DFT results

Measurements on CsBr (Pm-3m) find an electronic permittivity of 2.78 (CsCl structure, 290 K). At the DFT (PBEsol) level, B2 CsBr shows a mean clamped-ion dielectric constant of 3.183.

At the DFT (PBEsol) level, InAlN2 in P3m1 (remark: doubtful) shows a mean clamped-ion dielectric constant of 6.455 and a mean long-wavelength refractive index of 2.541.